r2SCAN+rVV10 gives a surface Ti atom (bonded to 5 O, and to O of the adsorbate; 0.7 Å below the adsorbate-free surface's top heavy atom) beside intact adsorbed CF3COOH on clean anatase-TiO2(101) slab (areal coverage of 0.86 per square nanometer) a Ti-O bond length (min) of 1.82 Å, a maximum Ti–O bond length of 2.08 Å and a surface–adsorbate Ti–O bond length of 2.14 Å.